Computed values

When interstitial O in amorphous InGaZnO4 of low density (5.53 g/cm³) (at a site where it rests at charge 0 as a peroxide ion, with O bonded to In at 2.29 Å, In at 2.29 Å, and O bonded to In at 2.12 Å, In at 2.22 Å, In at 2.31 Å, Fermi level at the conduction band minimum, against ½O2) is calculated with HSE06 (relaxed in HSE06) (remark: a learned potential made the glass; not checked against measurements, and a related check on crystals missed; one site in one model; a lower form exists), the formation energy of the defect in the -2 charge state is -1.24 eV.
When COH on θ-CuAl2(101), Al/Cu termination is calculated with optB88-vdW//rev-vdW-DF2 (remark: the same calculation in rev-vdW-DF2 missed its lab check), the formation energy taking CH4(g), H2O(g) and H2(g) as reference states is 2.41 eV.
We ran HISS on hafnium on the gallium site near the interface of a-HfO2 on a-InGa3Zn2O8 (6.2 Å into the amorphous InGa3Zn2O8 from interface 1, at a site bonded to 5 O, Fermi level at the VBM of amorphous InGa3Zn2O8, against hcp Hf and α-Ga) (remark: one site in one model; a hybrid's energy for a metal is a doubtful reference; not checked against measurements) and found that its formation energy, charge state +1 is -7.99 eV.
We ran RPBE//rev-vdW-DF2 on CH3NHCH adsorbed on Co/Si-terminated CoSi2(110) (remark: the same calculation in rev-vdW-DF2 missed its lab check) and found that its formation energy taking CH4(g), NH3(g) and H2(g) as reference states is 2.49 eV.
We ran rev-vdW-DF2 on cyclo[C(CH3)(NCH3)N(CH3)Si]* on Co(0001) (remark: this method missed its lab check) and found that its formation energy ΔEf with respect to gaseous CH4, NH3, SiH4 and H2 is 3.01 eV.
When a Ga vacancy near the In0.5Ga0.5As(110)/Al2O3 interface (5.0 Å into the In0.5Ga0.5As from interface 1, the upper (110) face of In0.5Ga0.5As against Al2O3, at a site bonded to 4 As, Fermi level at the VBM of In0.5Ga0.5As, against α-Ga) is calculated with DFT-r2SCAN (remark: one site in one model; not converged with the cell's size; not checked against measurements), the formation energy, charge state -2 is 3.16 eV.
We ran optB88-vdW//rev-vdW-DF2 on SiH2CH3 on Si-terminated tetragonal MoSi2(112) in the presence of preadsorbed iodine (5.6 × 10¹⁴ atoms/cm²) (in-plane cell area 1.24 nm²) (remark: the same calculation in rev-vdW-DF2 missed its lab check on clean surfaces; the layer rearranges into a higher form than its reference, and a lower one may exist; the search may have missed a lower arrangement of the layer) and found that its formation energy taking CH4(g), SiH4(g) and H2(g) as reference states is 0.35 eV and its adsorption energy penalty vs. the clean surface (positive = weaker binding) is 1.01 eV.
We ran r2SCAN+rVV10//rev-vdW-DF2 on atomic O adsorbed on Rh(100) (remark: the same calculation in rev-vdW-DF2 missed its lab check) and found that its energy of formation from H2O(g) and H2(g) is 0.17 eV.
When Ru(Me-amd)(CO)2 adsorbed on Al/Ru-terminated RuAl(110) (Me-amd: N,N'-dimethylacetamidinate) is calculated with r2SCAN+rVV10//rev-vdW-DF2 (remark: the same calculation in rev-vdW-DF2 missed its lab check; the slab's lower magnetic state isn't used), the formation energy referenced to solid Ru and gas-phase CH4, NH3, H2O and H2 is 6.18 eV.
When SiHI2 adsorbed on silicon-terminated RhSi(011) with the MnP structure (lattice axes b < a < c) and a precoverage of 8.8 Cl per nm² (in-plane cell area 1.58 nm²) is calculated with r2SCAN+rVV10//rev-vdW-DF2 (remark: the same calculation in rev-vdW-DF2 missed its lab check on clean surfaces), the formation energy taking HI(g), SiH4(g) and H2(g) as reference states is -2.70 eV.
We ran HISS on an O vacancy near the interface of HfSiO4 on Si(001) (2.9 Å into the amorphous HfSiO4 from interface 2, the lower (001) face of Si against HfSiO4, at a site bonded to 3 Hf, Fermi level at the VBM of Si, against O2 molecules) (remark: one site in one model; includes a wider rearrangement of the stack; the carrier is trapped on other atoms nearby; not converged with the cell's size; not checked against measurements) and found that its formation energy, charge state +1 is 5.12 eV.
We ran optB88-vdW//rev-vdW-DF2 on the CHC(O)CHC(CH)O/Ir(100) adsorption system (remark: the same calculation in rev-vdW-DF2 missed its lab check) and found that its formation energy taking CH4(g), H2O(g) and H2(g) as reference states is 4.97 eV.
We ran HISS on an O vacancy near the interface of ZrO2/SiO2 on the Si(001) substrate (0.1 Å into the amorphous ZrO2 from interface 3, the second interface of SiO2 with ZrO2, at a site bonded to 1 Si + 2 Zr, Fermi level at the VBM of Si, against O2 molecules) (remark: one site in one model; not checked against measurements) and found that its formation energy, charge state +1 is 6.39 eV and its formation energy, charge state 0 is 5.84 eV.
We ran DFT-r2SCAN on interstitial O near the interface of SiO2 on Si0.5Ge0.5(001) strained to Si (0.1 Å into the Si0.5Ge0.5 from interface 1, bonded to 2 Si at charge 0, bonded to 2 Si at charge -2, Fermi level at the VBM of Si0.5Ge0.5, against O2 molecules) (remark: one site in one model; its rebonding leaves an atom further out short of a bond; not checked against measurements) and found that its formation energy, charge state -1 is -1.29 eV and its formation energy, charge state -2 is -1.07 eV.
We ran RPBE//rev-vdW-DF2 on CoCl adsorbed on the CH3-precovered (6.6 nm⁻²), Al/Co-terminated CoAl(110) surface (in-plane cell area 0.91 nm²) (remark: the same calculation in rev-vdW-DF2 missed its lab check on clean surfaces) and found that its E_f [reference phases: Co(s), HCl(g), H2(g)] is 0.80 eV.
When N adatom on Si-precovered (15.6 per nm²), Si-terminated NbSi2(10-12) (in-plane cell area 1.53 nm²) is calculated with optB88-vdW//rev-vdW-DF2 (remark: the same calculation in rev-vdW-DF2 missed its lab check on clean surfaces; the surface itself rearranges; the layer rearranges into a lower form than its reference; the layer has a lower arrangement that the search missed; the layer is metastable), the energy of formation from NH3(g) and H2(g) is -0.07 eV and the adsorption energy penalty vs. the clean surface (positive = weaker binding) is 0.46 eV.
We ran HISS on oxygen vacancy near the a-ZrO2/a-SiO2 interface (3.0 Å into the amorphous ZrO2 from interface 2, site bonded to 4 Zr, EF at the VBM of amorphous ZrO2, vs. O2 molecules) (remark: one site in one model; a lower structure may be missing; not checked against measurements) and found that its formation energy, charge state +2 is -4.70 eV.
When interstitial Si near the interface of SiO2 on Si3N4 (1.8 Å into the amorphous SiO2 from interface 1, bonded to 1 N + 2 O + 1 Si at charge +2, bonded to 2 O + 2 Si at charge 0, Fermi level at the VBM of amorphous Si3N4, against Si) is calculated with DFT-HSE06 (remark: one site in one model; not checked against measurements), the formation energy, charge state +1 is 0.67 eV.
When interstitial H in non-crystalline SnO2 (site mean, EF set to the CBM, μ = ½E(H2)) is calculated with HSE06 (relaxed in HSE06) (remark: a learned potential made the glass; not checked against measurements), the formation energy of the defect in the +1 charge state is -1.44 eV and the E_f (q = -1, hydride only at q = -1) is 1.54 eV.
When tantalum on the aluminum site near the interface of a-Al2O3 on a-InGaZnO4 (0.4 Å into the amorphous Al2O3 from interface 2, at a site bonded to 4 O, Fermi level at the VBM of amorphous InGaZnO4, against bcc Ta and fcc Al) is calculated with DFT-HSE06 (remark: one site in one model; includes a wider rearrangement of the stack; not converged with the cell's size; a hybrid's energy for a metal is a doubtful reference; not checked against measurements), the formation energy, charge state +2 is -4.82 eV.
We ran r2SCAN+rVV10//rev-vdW-DF2 on CH2C(CH2)NC(CH2)N on a NiSi(010) surface terminated by both Ni and Si atoms (indexed with b < a < c) (remark: the same calculation in rev-vdW-DF2 missed its lab check; the surface itself rearranges) and found that its formation energy taking CH4(g), NH3(g) and H2(g) as reference states is 5.36 eV.
We ran DFT-r2SCAN on a near-interfacial O vacancy in the HfO2/GaAs(001) heterostructure (Ga-terminated substrate) (1.1 Å into the amorphous HfO2 from interface 2, the lower cation-terminated (001) face of GaAs against HfO2, at a site bonded to 1 Ga + 2 Hf, Fermi level at the VBM of GaAs, against O2 molecules) (remark: one site in one model; not checked against measurements) and found that its formation energy, charge state +1 is 5.17 eV and its formation energy, charge state 0 is 5.19 eV.
When interstitial O near the Si(001)/HfO2 interface (7.1 Å into the amorphous HfO2 from interface 2, the lower (001) face of Si against HfO2, bonded to 2 Hf + 1 O at charge 0, bonded to 3 Hf at charge -2, Fermi level at the VBM of Si, against O2 molecules) is calculated with DFT-HSE06 (remark: one site in one model; not checked against measurements), the formation energy, charge state 0 is 1.20 eV.
We ran DFT-HSE06 on near-interfacial nitrogen vacancy in the SiO2/GaN(1-100) system (0.5 Å into the GaN from interface 1, at a site bonded to 3 Ga + 1 Si, Fermi level at the VBM of GaN, against N2 molecules) (remark: one site in one model; not checked against measurements) and found that its formation energy, charge state -1 is 6.83 eV, its formation energy, charge state -2 is 10.96 eV and its formation energy, charge state -3 is 15.62 eV.
When Si on C's site near the interface of nitrided SiO2 on the polar faces of 4H-SiC (0.4 Å into the 4H-SiC from interface 2, the C face, (000-1), of 4H-SiC against nitrided SiO2, at a site bonded to 1 O + 3 Si, Fermi level at the VBM of 4H-SiC, against Si and graphite) is calculated with HISS (remark: one site in one model; includes a wider rearrangement of the stack; not converged with the cell's size; not checked against measurements), the formation energy, charge state +2 is -0.18 eV.
When Al on Ga's site near the interface of pseudomorphic Al0.25Ga0.75N on GaN(0001) (6.2 Å into the GaN from interface 1, the Ga face, (0001), of GaN against Al0.25Ga0.75N, at a site bonded to 4 N, Fermi level at the VBM of GaN, against fcc Al and α-Ga) is calculated with DFT-r2SCAN (remark: one site in one model; not checked against measurements), the formation energy, charge state 0 is -1.93 eV.
We ran optB88-vdW//rev-vdW-DF2 on CH3CH(CH3)NC(CH2)NCH(CH3)CH3 adsorbed on Al/Cu-terminated η2-CuAl(001) (axes b < c < a) (remark: the same calculation in rev-vdW-DF2 missed its lab check) and found that its formation energy taking CH4(g), NH3(g) and H2(g) as reference states is 4.80 eV.
We ran DFT-HSE06 on In substituting for P near the pseudomorphic In0.5Ga0.5As/InP(001) interface (5.2 Å into the InP from interface 1, at a site bonded to 4 In, Fermi level at the VBM of In0.5Ga0.5As, against tetragonal In and black P) (remark: one site in one model; a hybrid's energy for a metal is a doubtful reference; not checked against measurements) and found that its formation energy, charge state +1 is 2.87 eV, its formation energy, charge state 0 is 3.01 eV, its formation energy, charge state -1 is 3.48 eV and its formation energy, charge state -2 is 4.36 eV.
When oxygen vacancy near the a-HfO2/a-In2O3 interface (5.4 Å deep in a-HfO2 from interface 1, bonded to 2 Hf, for EF at the valence band edge of a-In2O3 and O2 molecules as the reservoir) is calculated with DFT-HSE06 (remark: one site in one model; a nearby site is lower; a lower state of another sort isn't counted; not converged with the cell's size; a lower structure may be missing; not checked against measurements), the formation energy, charge state +2 is -0.66 eV.
When the Al_Si defect near the interface of SiO2 with the polar faces of Al0.25Ga0.75N (1.9 Å into the amorphous SiO2 from interface 2, the N face, (000-1), of Al0.25Ga0.75N against SiO2, at a site bonded to 1 N + 3 O, Fermi level at the VBM of Al0.25Ga0.75N, against fcc Al and Si) is calculated with DFT-HSE06 (remark: one site in one model; a hybrid's energy for a metal is a doubtful reference; not checked against measurements), the formation energy, charge state 0 is 1.33 eV and the formation energy, charge state -1 is 2.63 eV.
When MoBr/Si-terminated Mo3Si(110) with an O precoverage of 8.9 nm⁻² (in-plane cell area 1.35 nm²) is calculated with r2SCAN+rVV10//rev-vdW-DF2 (remark: the same calculation in rev-vdW-DF2 missed its lab check on clean surfaces; the surface itself rearranges; the layer rearranges into a lower form than its reference), the E_f [reference phases: Mo(s), HBr(g), H2(g)] is -0.80 eV and the adsorption energy penalty vs. the clean surface (positive = weaker binding) is 0.15 eV.
When nitrogen on the oxygen site near the interface of a-Al2O3 on a-InGa3Zn2O8 (1.1 Å into the amorphous InGa3Zn2O8 from interface 1, at a site bonded to 2 Ga + 1 In, Fermi level at the VBM of amorphous InGa3Zn2O8, against N2 molecules and O2 molecules) is calculated with HISS (remark: one site in one model; not checked against measurements), the formation energy, charge state 0 is 4.34 eV and the formation energy, charge state -1 is 6.68 eV.